Simulation summary

orthorhombic intermetallic Rh₂NiCuAl₄ (Amm2)
functional: r2SCAN
calculated energy gap: 0.00 eV

orthorhombic intermetallic TaW₂Al₆ (C222)
functional: PBEsol
density of states N(E) averaged over approximately E_F ± 0.2 eV: 0.724 states/eV per atom

rhombohedral RbIBr₂ (rubidium dibromoiodate) (R3̄m)
functional: PBEsol+D3
effective mass of electrons: 1.03 mₑ

hexagonal zirconium cobalt silicide ZrCo₆Si₆ (P6/mmm), applied [11̄00]–[0001] shear of +1.12%
functional: r2SCAN
density of states N(E) averaged over approximately E_F ± 0.4 eV: 0.536 states/eV per atom
total energy per atom referenced to zero strain: 0.614 meV/atom
shear stress: 1.482 GPa

tetragonal calcium lutetium oxide Ca₂Lu₂O₅ (P4/mmm)
functional: PBEsol
remark: doubtful: the cell is unstable against strain in DFT
elastic stiffness c11: 149.2 GPa
elastic stiffness c12: 158.7 GPa
elastic stiffness c13: 71.88 GPa
elastic stiffness c33: 143.8 GPa
elastic stiffness c44: 21.23 GPa

orthorhombic BaEuAg₂Cu₂Ge₄ (C222), uniaxial [001] strain of +1%
functional: HSE06
calculated energy gap: 0.00 eV

orthorhombic intermetallic Ba₂RhPdSn₄ (Amm2), at a pressure of 6 GPa
functional: PET-OMat-S (machine-learned potential)
cell volume per atom: 25.2 Å³/atom

C4H11NO2Se (Pmn21)
functional: DSH
calculated min. direct gap: 8.310 eV